First-principles data

r2SCAN+rVV10 predicts that a monolayer of TiOF₂ isostructural with NbOI₂ (relaxed from a polar start) (remark: this method missed its lab check; the polar form is unstable; another form is lower than the polar one) has a metal off-center displacement along the metal–oxygen chain axis of 0.183 Å.

DFT (LDA) gives monolayer NbOI₂ in the NbOI₂-type structure (at +4% strain along the halogen-bridged axis with the other axis held, relaxed from a polar start) (remark: the same calculation in r2SCAN+rVV10 missed its lab check; it has no polar well) a metal off-center displacement along the metal–oxygen chain axis of 0.000 Å.